{"formula": "Sn4SSeTe2", "sg": "C2/m, No. 12", "xc": "MACE-MPA-0 (machine-learned potential)", "arithmetic mean of the Voigt and Reuss shear moduli [GPa]": 20.06, "VRH Young's modulus [GPa]": 52.10}
{"formula": "HfWCN", "sg": "R3m, No. 160", "xc": "PET-OMat-S (machine-learned potential)", "arithmetic mean of the Voigt and Reuss shear moduli [GPa]": 152.9, "VRH Young's modulus [GPa]": 390.7, "elastic stiffness constant C11 [GPa]": 491.1, "elastic stiffness constant C12 [GPa]": 201.7, "elastic stiffness constant C13 [GPa]": 197.4, "elastic stiffness constant C33 [GPa]": 466.2}
{"formula": "SnPt2S6", "sg": "P-3m1", "xc": "PBE+D3(BJ)", "arithmetic mean of the Voigt and Reuss shear moduli [GPa]": 32.87, "VRH Young's modulus [GPa]": 80.78, "elastic stiffness constant C11 [GPa]": 182.5, "elastic stiffness constant C12 [GPa]": 53.90, "elastic stiffness constant C13 [GPa]": 24.82}
{"formula": "Cd3S2Se", "sg": "C2, No. 5", "xc": "MACE-MPA-0+D3(BJ) (machine-learned potential)", "remark": "doubtful", "arithmetic mean of the Voigt and Reuss shear moduli [GPa]": 32.26, "VRH Young's modulus [GPa]": 84.77, "polycrystalline Poisson's ratio ν (Hill average)": 0.314, "polycrystalline longitudinal elastic wave velocity v_l [km/s]": 4.323, "transverse elastic wave velocity in the polycrystal [km/s]": 2.252, "elastic-constant Debye temperature T_D [K]": 272.4}
{"formula": "wurtzite indium(III) phosphide", "sg": "P63mc, No. 186", "xc": "LDA", "arithmetic mean of the Voigt and Reuss shear moduli [GPa]": 33.42, "VRH Young's modulus [GPa]": 86.66, "elastic stiffness constant C11 [GPa]": 119.4, "elastic stiffness constant C12 [GPa]": 52.28, "elastic stiffness constant C13 [GPa]": 39.34, "measured": "InP (F-43m): shear modulus = 34 GPa, Young's modulus = 95 GPa (polycrystal)"}
{"formula": "Ga5AlAs5Sb", "sg": "P3m1, No. 156", "xc": "GFN1-xTB (tight binding)", "remark": "doubtful: the k-mesh, or the interpolation on it, may be too coarse", "arithmetic mean of the Voigt and Reuss shear moduli [GPa]": 20.12, "VRH Young's modulus [GPa]": 54.07, "elastic stiffness constant C11 [GPa]": 81.93, "elastic stiffness constant C12 [GPa]": 56.37, "polycrystalline Poisson's ratio ν (Hill average)": 0.343, "estimated Vickers hardness (empirical correlation) [GPa]": 3.039}
{"formula": "Nb4VC2N3", "sg": "Cm", "xc": "PET-OMat-S (machine-learned potential)", "arithmetic mean of the Voigt and Reuss shear moduli [GPa]": 132.3, "VRH Young's modulus [GPa]": 340.2, "polycrystalline Poisson's ratio ν (Hill average)": 0.286, "polycrystalline longitudinal elastic wave velocity v_l [km/s]": 7.683, "transverse elastic wave velocity in the polycrystal [km/s]": 4.205, "elastic-constant Debye temperature T_D [K]": 630.6}
{"formula": "Mg3SSeTe", "sg": "P3m1, No. 156", "xc": "SevenNet-0 (machine-learned potential)", "arithmetic mean of the Voigt and Reuss shear moduli [GPa]": 17.75, "VRH Young's modulus [GPa]": 46.84, "elastic stiffness constant C11 [GPa]": 73.62, "elastic stiffness constant C12 [GPa]": 32.26, "elastic stiffness constant C13 [GPa]": 26.14, "elastic stiffness constant C33 [GPa]": 73.31}
{"formula": "InAl2P3", "sg": "Cmc21, No. 36", "xc": "PET-OMat-S (machine-learned potential)", "arithmetic mean of the Voigt and Reuss shear moduli [GPa]": 41.03, "VRH Young's modulus [GPa]": 103.9, "polycrystalline Poisson's ratio ν (Hill average)": 0.266, "estimated Vickers hardness (empirical correlation) [GPa]": 6.195, "polycrystalline longitudinal elastic wave velocity v_l [km/s]": 6.323, "transverse elastic wave velocity in the polycrystal [km/s]": 3.570}
{"formula": "Al6P5As", "sg": "C222, No. 21", "xc": "PET-OMat-S (machine-learned potential)", "arithmetic mean of the Voigt and Reuss shear moduli [GPa]": 45.76, "VRH Young's modulus [GPa]": 115.3, "polycrystalline Poisson's ratio ν (Hill average)": 0.260, "estimated Vickers hardness (empirical correlation) [GPa]": 6.909, "polycrystalline longitudinal elastic wave velocity v_l [km/s]": 7.443, "transverse elastic wave velocity in the polycrystal [km/s]": 4.240}
{"formula": "HfZrW2S8", "sg": "C2/m, No. 12", "xc": "PET-OMAD-S (machine-learned potential)", "arithmetic mean of the Voigt and Reuss shear moduli [GPa]": 32.38, "VRH Young's modulus [GPa]": 82.03, "polycrystalline Poisson's ratio ν (Hill average)": 0.267, "polycrystalline longitudinal elastic wave velocity v_l [km/s]": 3.955, "transverse elastic wave velocity in the polycrystal [km/s]": 2.231, "elastic-constant Debye temperature T_D [K]": 276.8}
{"formula": "chalcopyrite AIS", "sg": "I-42d, No. 122", "xc": "r2SCAN+D3(BJ)", "arithmetic mean of the Voigt and Reuss shear moduli [GPa]": 13.92, "VRH Young's modulus [GPa]": 38.87, "elastic stiffness constant C11 [GPa]": 73.35, "elastic stiffness constant C12 [GPa]": 57.05, "elastic stiffness constant C13 [GPa]": 56.61}
{"formula": "wurtzite magnesia", "xc": "PBEsol", "arithmetic mean of the Voigt and Reuss shear moduli [GPa]": 41.09, "VRH Young's modulus [GPa]": 110.0, "elastic stiffness constant C11 [GPa]": 195.5, "elastic stiffness constant C12 [GPa]": 104.5, "elastic stiffness constant C13 [GPa]": 100.1, "measured": "MgO (Fm-3m): Young's modulus = 332 GPa (298 K, Irtran 5); MgO (rock salt, Fm-3m): shear modulus = 130 GPa (293 K)"}
{"formula": "TiW2Ge3Si3", "sg": "Cm, No. 8", "xc": "PET-OMAD-S (machine-learned potential)", "arithmetic mean of the Voigt and Reuss shear moduli [GPa]": 124.5, "VRH Young's modulus [GPa]": 299.8}
{"formula": "PbSi7C4Ge4", "sg": "P3m1, No. 156", "xc": "SevenNet-l3i5 (machine-learned potential)", "arithmetic mean of the Voigt and Reuss shear moduli [GPa]": 23.42, "VRH Young's modulus [GPa]": 63.90, "elastic stiffness constant C11 [GPa]": 106.3, "elastic stiffness constant C12 [GPa]": 49.97, "elastic stiffness constant C13 [GPa]": 69.74, "elastic stiffness constant C33 [GPa]": 129.0}
{"formula": "CaAl2Si2-type BaCd2As2", "sg": "P-3m1", "xc": "PBEsol", "arithmetic mean of the Voigt and Reuss shear moduli [GPa]": 28.85, "VRH Young's modulus [GPa]": 72.95, "elastic stiffness constant C11 [GPa]": 99.39, "elastic stiffness constant C12 [GPa]": 30.87, "elastic stiffness constant C13 [GPa]": 29.69}